Relaxed structures from a DFT study of the reaction SiH(NMe2)3 → SiH(NMe2)2* + NMe2* (dissociative adsorption) on bare β-Si3N4(0001)

They can include metastable forms, forms that only their symmetry keeps from distorting, and reference structures, such as a clean host or a free molecule. Many lattices were held, and may come from another functional. Learned potentials proposed many of the starting structures, and made any amorphous part.

A slab (6 C, 37 H, 63 N and 46 Si atoms), relaxed in r2SCAN+rVV10 with the first 60 atoms held:
152
Lattice="13.1581 0 0 -6.5791 11.3953 0 0 0 25" pbc="T T F"
H 10.907 0.976 6
H 6.859 1.361 6
H 1.971 1.461 6
H 4.328 4.775 6
H 0.28 5.159 6
H 8.55 5.26 6
H -2.251 8.573 6
H 6.859 8.958 6
H 1.971 9.058 6
H 4.546 1.866 6.36
H -0.657 2.727 6.36
H 9.269 3.005 6.359
H -2.033 5.664 6.36
H 5.922 6.525 6.36
H 2.689 6.803 6.359
H 4.546 9.463 6.36
H -0.657 10.323 6.36
H -3.89 10.602 6.359
N 8.772 0 7.197
Si 10.487 0.212 7.197
Si 7.731 1.379 7.197
Si 1.52 2.207 7.197
N -0.203 2.392 7.197
N 4.609 2.426 7.197
N 8.752 2.779 7.197
N 2.193 3.798 7.197
Si 3.908 4.011 7.197
Si 1.152 5.177 7.197
Si 8.099 6.006 7.197
N -1.97 6.225 7.197
N 6.376 6.191 7.197
N 2.173 6.577 7.197
N -4.386 7.597 7.197
Si -2.672 7.809 7.197
Si 7.731 8.975 7.197
Si 1.52 9.804 7.197
N -0.203 9.989 7.197
N 4.609 10.023 7.197
N -4.406 10.375 7.197
N 4.386 0 8.649
N 10.985 1.02 8.649
N 1.97 1.372 8.649
N 6.783 1.406 8.649
Si 5.059 1.591 8.649
Si -1.152 2.42 8.649
Si 9.251 3.586 8.649
N -2.193 3.799 8.649
N 4.406 4.818 8.649
N 0.203 5.205 8.649
N 8.549 5.171 8.649
Si -1.52 5.389 8.649
Si 5.427 6.218 8.649
Si 2.672 7.384 8.649
N 4.386 7.597 8.649
N -2.173 8.617 8.649
N 1.97 8.969 8.649
N 6.782 9.003 8.649
Si 5.059 9.188 8.649
Si -1.152 10.017 8.649
Si -3.908 11.183 8.649
Si 10.498 0.197 10.099
Si 7.75 1.389 10.066
Si 1.496 2.217 10.053
N -0.224 2.377 10.094
N 4.646 2.416 10.107
N 8.753 2.806 10.106
N 2.191 3.81 10.13
Si 3.926 3.976 10.064
Si 1.167 5.219 10.069
Si 8.076 6 10.066
N -1.925 6.225 10.11
N 6.353 6.153 10.104
N 2.171 6.617 10.107
N 8.764 7.59 10.137
Si -2.659 7.796 10.073
Si 7.74 9.001 10.109
Si 1.488 9.778 10.146
N -0.231 9.961 10.101
N 4.64 10.011 10.118
N -4.435 10.414 10.11
N 2.204 11.387 10.146
N 6.805 1.345 11.517
N 2.029 1.437 11.504
N 4.359 4.794 11.533
N 0.235 5.156 11.548
N 8.606 5.218 11.537
N -2.271 8.666 11.526
Si 5.085 9.113 11.538
N 4.355 0.015 11.555
N 10.993 1.01 11.576
Si 5.08 1.567 11.626
Si -1.156 2.445 11.594
Si 9.251 3.585 11.63
N -2.195 3.813 11.585
Si -1.507 5.399 11.634
Si 5.422 6.168 11.613
Si 2.669 7.405 11.633
N 4.399 7.565 11.592
N 6.8 8.941 11.593
N 1.985 8.995 11.632
Si -1.162 10.051 11.622
Si -3.921 11.192 11.627
Si 1.38 2.369 12.73
Si 7.948 6.196 12.747
Si 7.956 1.363 12.754
Si 3.91 3.755 12.788
Si 1.417 5.207 12.763
Si -2.732 7.621 12.767
Si 10.483 0.193 12.976
N -0.197 2.498 12.972
N 8.815 2.713 13.008
N 6.364 6.14 13.003
N -1.976 6.226 13.023
N 2.339 6.484 13
Si 7.787 9.124 13.013
N 4.644 10.012 12.965
N -0.264 10.078 12.986
N -4.512 10.503 13.033
N 4.66 2.368 13.054
Si 1.333 9.764 13.11
N 2.237 3.761 13.271
N -4.396 7.637 13.267
N 2.215 11.355 13.253
H 0.225 7.468 13.958
H 0.225 0.5 14.454
N 1.632 8.92 14.614
Si 5.06 9.931 14.574
N 11.266 0.377 14.742
H 5.632 7.316 14.713
N 6.753 9.166 14.711
C 0.607 7.905 14.876
C 12.622 0.892 15.13
H -0.526 1.975 15.067
H 7.281 7.203 15.318
C 6.387 7.823 15.313
H -4.968 10.644 15.298
H 9.304 0.845 15.443
H -0.256 8.354 15.395
H 1.018 7.102 15.502
C 10.337 1.018 15.723
H 10.532 2.091 15.687
H 4.364 9.29 15.691
C -5.433 9.751 15.704
C 1.748 9.705 15.828
H 2.569 10.407 15.774
H -4.653 9.005 15.87
H 0.83 10.277 16.06
H 12.806 0.561 16.158
H 6.047 7.986 16.339
H 10.533 0.636 16.728
H 1.943 9.039 16.681
H 7.21 9.939 16.65

A slab (6 C, 37 H, 63 N and 46 Si atoms), relaxed in r2SCAN+rVV10 with the first 60 atoms held:
152
Lattice="13.1581 0 0 -6.5791 11.3953 0 0 0 25" pbc="T T F"
H 10.907 0.976 6
H 6.859 1.361 6
H 1.971 1.461 6
H 4.328 4.775 6
H 0.28 5.159 6
H 8.55 5.26 6
H -2.251 8.573 6
H 6.859 8.958 6
H 1.971 9.058 6
H 4.546 1.866 6.36
H -0.657 2.727 6.36
H 9.268 3.005 6.359
H -2.033 5.664 6.36
H 5.922 6.525 6.36
H 2.69 6.803 6.359
H 4.546 9.463 6.36
H -0.657 10.323 6.36
H -3.89 10.602 6.359
N 8.772 0 7.197
Si 10.487 0.212 7.197
Si 7.731 1.378 7.197
Si 1.52 2.207 7.197
N -0.203 2.392 7.197
N 4.609 2.426 7.197
N 8.752 2.779 7.197
N 2.193 3.798 7.197
Si 3.908 4.011 7.197
Si 1.152 5.177 7.197
Si 8.099 6.006 7.197
N -1.97 6.225 7.197
N 6.376 6.19 7.197
N 2.173 6.577 7.197
N -4.386 7.597 7.197
Si -2.672 7.809 7.197
Si 7.731 8.975 7.197
Si 1.52 9.804 7.197
N -0.203 9.989 7.197
N 4.609 10.023 7.197
N -4.406 10.375 7.197
N 4.386 0 8.649
N 10.985 1.02 8.649
N 1.97 1.372 8.649
N 6.782 1.406 8.649
Si 5.059 1.591 8.649
Si -1.152 2.42 8.649
Si 9.251 3.586 8.649
N -2.193 3.798 8.649
N 4.406 4.818 8.649
N 0.203 5.205 8.649
N 8.549 5.171 8.649
Si -1.52 5.39 8.649
Si 5.427 6.218 8.649
Si 2.672 7.384 8.649
N 4.386 7.597 8.649
N -2.173 8.617 8.649
N 1.97 8.969 8.649
N 6.782 9.003 8.649
Si 5.059 9.188 8.649
Si -1.152 10.017 8.649
Si -3.908 11.183 8.649
N 8.783 0.014 10.115
Si 10.513 0.217 10.142
Si 7.751 1.405 10.06
Si 1.491 2.2 10.067
N -0.232 2.353 10.107
N 4.65 2.42 10.108
N 8.75 2.815 10.109
N 2.189 3.799 10.125
Si 3.92 3.981 10.067
Si 1.165 5.203 10.071
Si 8.074 6.012 10.063
N -1.928 6.216 10.111
N 6.349 6.165 10.106
N 2.165 6.614 10.111
N 8.759 7.6 10.124
Si -2.668 7.783 10.066
Si 7.733 9.013 10.119
Si 1.501 9.82 10.062
N -0.223 9.953 10.107
N 4.641 10.028 10.121
N -4.423 10.417 10.109
N 6.804 1.328 11.514
N 2.072 1.433 11.517
N 4.335 4.837 11.531
N 0.246 5.153 11.549
N 8.614 5.235 11.522
N -2.263 8.63 11.524
N 2.038 9.037 11.526
Si 5.081 1.567 11.618
Si -1.161 2.403 11.63
Si 9.255 3.609 11.627
N -2.185 3.795 11.597
Si -1.498 5.384 11.639
Si 5.42 6.207 11.616
Si 2.664 7.414 11.619
N 4.386 7.604 11.59
N 6.793 8.964 11.602
Si 5.074 9.184 11.579
Si -1.174 9.989 11.626
Si -3.891 11.172 11.635
N -2.179 11.387 11.578
N 10.97 0.983 11.659
Si 7.948 1.449 12.746
Si 1.423 2.383 12.743
Si 1.31 9.97 12.738
Si 3.922 3.782 12.785
Si 1.402 5.272 12.781
Si 7.94 6.176 12.754
Si -2.738 7.582 12.763
N 4.663 2.386 13.035
N -0.151 2.478 12.971
N 8.729 2.823 13.015
N 6.355 6.145 13.013
N -1.946 6.211 13.032
N 2.201 6.639 13.046
Si 7.8 9.107 13.028
N -0.262 9.922 13.035
N -4.409 10.422 13.015
N 4.631 10.022 13.077
Si 10.502 0.218 13.183
N 8.767 7.603 13.238
N 2.158 11.378 13.161
N 2.252 3.825 13.26
H 4.759 7.599 14.099
Si 4.922 9 14.439
N 6.775 9.143 14.661
H -6.403 11.268 14.691
N 10.665 0.88 14.784
H -0.546 1.709 14.867
H 6.858 7.092 15.21
H 8.883 1.937 15.311
H 11.334 2.835 15.255
C 7.116 10.453 15.314
C 11.654 1.789 15.355
H 3.069 7.346 15.439
H -4.961 10.546 15.399
H 8.792 0.166 15.541
C 9.442 1.037 15.597
C 7.158 8.056 15.62
H 8.234 8.075 15.793
N 4.083 9.149 15.916
C 3.257 7.996 16.295
H 6.649 10.486 16.298
H 11.767 1.57 16.427
H 9.745 1.161 16.64
H 6.633 8.232 16.563
H 2.289 8.349 16.67
H 4.731 10.97 16.739
C 4.269 10.037 17.045
H 3.736 7.409 17.093
H 3.3 10.276 17.499
H 4.885 9.565 17.827
